Calculated properties

1T-TiTe2 (P-3m1) / r²SCAN+D3(BJ) / D(E) averaged from about 0.4 eV below to about 0.4 eV above EF 0.458 states/eV per atom
Y₈Cl₇F, two-dimensional (2D) nanosheet / DFT (PBE) / formation energy -1.62 eV/atom
rhombohedral CdZn₃O₄ (R3m) / MACE-MPA-0 (machine-learned potential) / elastic stiffness coefficient c44 25.05 GPa
monoclinic Pt₃PdSi₄ (Pm), neutral vacant Pd site (VPd), 32-atom cell, from the pure elements / PET-MAD-S 1.6 (machine-learned potential) / E_form 1.85 eV
wurtzite SnC (P63mc), (10-10) surface, 15.4 Å film, hydrogen-capped / DFT (PBEsol) / E_surf with the bulk solid and H₂ molecules as reference states -0.163 J/m2
orthorhombic W₄GeSi₇ (Amm2), Ga-on-Si substitution (GaSi) (site 3 of 5), 1 in 14 / DFT (PBEsol) (remark: doubtful: it includes the strain energy of another functional's geometry) / ΔE_sub 0.54 eV
B2 AlIr, neutral interstitial B atom (Bᵢ), 32-atom cell / DFT (PBE) / maximum displacement of a host atom from its unrelaxed position 0.351 Å
cubic Si₅Ge₃ (P4̄3m) / GFN1-xTB (tight binding) / mean atomic volume 22.8 Å³/atom
α-HgI₂ (P4₂/nmc), two-dimensional (2D) nanosheet, 3 layers / DFT-LDA / E_vac − E_VBM 5.84 eV
tetragonal Fe2As (P4/nmm) / r²SCAN+rVV10 / D(E) averaged from about 0.2 eV below to about 0.2 eV above EF 0.679 states/eV per atom / spin polarization ratio near the Fermi energy -35.13 % / largest atomic spin magnetic moment 2.885 μB [lab value: ordered moment 1.28 μB (for Fe, 290 K, Fe I site)]
Ta2Si (I4/mcm), neutral Ta vacancy, 24-atom cell, Si-rich / DFT-LDA / E_form 2.29 eV
orthorhombic Fe₃CoNi₃ (Imm2) / DFT (PBEsol) / net spin moment 1.57 μ_B/atom
tetragonal BaLaGaO₄ (I4mm) / PBE0@PBE / calculated Eg (direct) 5.819 eV
rhombohedral In₅PAs₄(112̄0) (R3m), 6.5 Å film / DFT (PBE) / E_vac − E_VBM 4.97 eV
orthorhombic Mn₂FeCo₃P₃ (Amm2) / DFT-LDA / net spin moment 0.86 μ_B/atom
monoclinic Sb₆SSe₂Te₆ (Cm), neutral native S interstitial (Sᵢ), 30-atom cell / HSE06@PBE / calculated max. energy gap near EF 0.638 eV / calculated HOMO-LUMO energy gap ΔEHL 0.638 eV
rhombohedral InAlO₃ (R3m), neutral vacant Al site (VAl), 35-atom cell, from the pure elements / SevenNet-l3i5 (machine-learned potential) / E_form 10.89 eV
trigonal Al₂NP (P3m1) / SevenNet-0 (machine-learned potential) / shear modulus (VRH average) 34.81 GPa / Young's modulus E in the Hill approximation 92.53 GPa / elastic stiffness coefficient c11 103.5 GPa / elastic stiffness coefficient c12 49.99 GPa / elastic stiffness coefficient c13 93.72 GPa / elastic stiffness coefficient c33 265.8 GPa
hexagonal NbReB₄ (P6̄m2), neutral vacant Nb site (VNb), 48-atom cell, from the pure elements / MACE-MPA-0 (machine-learned potential) / E_form 4.51 eV
monoclinic Mg₃Zn₂O₅(100) (C2/m), 4.3 Å film / HSE06+D4 / calculated VBM–CBM gap 0.57 eV
AuGaAl (I-4m2), Si substituting for Ga, under +4.5% of biaxial strain in the (001) plane, 1 in 8 / PET-OMAD-S (machine-learned potential) / ΔE_sub 0.42 eV
PbNi3SnS2 (R-3m) / DFT (PBE) / unit-cell edge length a 5.522 Å / unit-cell edge length c 14.02 Å
trigonal YPdAl (P31m), Zn-on-Pd substitution (ZnPd) (9-fold site), 1 in 9 / DFT (r2SCAN) / D(E) averaged from about 0.4 eV below to about 0.4 eV above EF 0.617 states/eV per atom
Ga2AlSb3 (C2221), (110) surface, 11.6 Å film / HSE06@PBE / electron affinity 3.89 eV